Computed values

* bare Cu(111), reaction [C4H9S]* + Ru(tmm)(CO)3 → [C4H9S]Ru(tmm)(CO)2* + CO (Ru(tmm)(CO)3 = tricarbonyl(trimethylenemethane)ruthenium) at a full inhibitor layer of diethyl sulfide (bound by Et2S → C4H9S* + ½ H2; 2.7 per nm²), 1.48 nm² cell: r2SCAN+rVV10 (remark: an unconfirmed saddle) Bader atomic charge of the S atom taking part in the reaction, at the transition state -0.03 e, Bader atomic charge of the Ru atom taking part in the reaction, at the transition state 0.84 e, Bader atomic charge of the C atom taking part in the reaction, at the transition state 1.08 e
* zinc-blende ZnS(110), with one H2S for each top Zn, a third of them split into SH and H, etch step *Zn + *SH + HBr(g) → *Zn-Br + H2S(g) (HBr turning SH into H2S), simulation cell with a 1.22 nm² cross-section parallel to the surface: r2SCAN+rVV10 (remark: the reference surface relaxed to a lower form; the saddle covers only part of the step) q_TS(S) of the reacting atom (Bader) -0.23 e, q_TS(Br) of the reacting atom (Bader) -0.64 e, q_TS(H) of the reacting atom (Bader) 0.16 e
* pristine (100) surface of TiN, reaction [C4H3S]* + Ru(tmm)(CO)3 → [C4H3S]Ru(tmm)(CO)2* + CO (Ru(tmm)(CO)3 = tricarbonyl(trimethylenemethane)ruthenium) at a full inhibitor layer of thiophene (bound by thiophene → C4H3S* + ½ H2; 3.9 per nm²), cell footprint 1.78 nm²: r2SCAN+rVV10 Bader atomic charge of the S atom taking part in the reaction, at the transition state 0.05 e, Bader atomic charge of the Ru atom taking part in the reaction, at the transition state 0.82 e, Bader atomic charge of the C atom taking part in the reaction, at the transition state 1.16 e
* Mo(110) (clean surface), reaction [S]* + Mo(CO)6 → [S]Mo(CO)5* + CO at a full inhibitor layer of hexanethiol (bound by HexSH → C6H13* + S* + ½ H2; 2.6 per nm²), cell footprint 1.54 nm²: r2SCAN+rVV10 (remark: an unconfirmed saddle) Bader atomic charge of the S atom taking part in the reaction, at the transition state -0.93 e, Bader atomic charge of the Mo atom taking part in the reaction, at the transition state 1.43 e, Bader atomic charge of the C atom taking part in the reaction, at the transition state 1.12 e
* W(110) (clean surface), reaction OctSH → C8H17S* + H* (OctSH = 1-octanethiol), cell footprint 1.48 nm²: r2SCAN+rVV10 (remark: crowded by its periodic images) Bader atomic charge of the S atom taking part in the reaction, at the transition state -0.39 e, Bader atomic charge of the H atom taking part in the reaction, at the transition state -0.06 e
* bare Nb(110), etch step SF6(g) → 5 F (each on 3 Nb) + SF (on 3 Nb) (SF6 breaking its S-F bond), 1.23 nm² cell: r2SCAN+rVV10 q_TS(S) of the reacting atom (Bader) 3.88 e, q_TS(F) of the reacting atom (Bader) -0.70 e
* amorphous HfO2 with 6.7 OH per 100 Å² of surface, reaction [C4H9S]* + Hf(MeCp)2Me2 → Me* + [C4H9S]Hf(MeCp)2Me (Hf(MeCp)2Me2 = dimethylbis(methylcyclopentadienyl)hafnium) at a full inhibitor layer of butanethiol (bound by BuSH + OH* → C4H9S* + H2O; 3.3 per nm²), cell footprint 1.19 nm²: r2SCAN+rVV10 (remark: an unconfirmed saddle; one patch of a glass that a learned potential made) Bader atomic charge of the S atom taking part in the reaction, at the transition state -0.65 e, Bader atomic charge of the C atom taking part in the reaction, at the transition state -0.54 e
* disordered RuO2 layer on Ru(0001), with 3.8 OH per nm² (a model of ruthenium's native oxide), reaction [C4H9S]* + Ru(tmm)(CO)3 → [C4H9S]Ru(tmm)(CO)2* + CO (Ru(tmm)(CO)3 = tricarbonyl(trimethylenemethane)ruthenium) at a full inhibitor layer of butanethiol (bound by BuSH + OH* → C4H9S* + H2O; 3.8 per nm²), 1.57 nm² cell: r2SCAN+rVV10 (remark: one patch of a glass that a learned potential made) Bader atomic charge of the S atom taking part in the reaction, at the transition state -0.23 e, Bader atomic charge of the Ru atom taking part in the reaction, at the transition state 0.81 e, Bader atomic charge of the C atom taking part in the reaction, at the transition state 1.18 e